Computed values

Within r²SCAN, spodumene (LiAlSi2O6) is found to have a share of the strongest infrared line between 770 and 1250 cm⁻¹ in the strength of all of 16 %, a strength of the strongest infrared line between 770 and 1250 cm⁻¹ of 1237 km/mol per formula unit and a strength per volume of all the infrared lines between 770 and 1250 cm⁻¹ of 40.37 km/mol per Å³.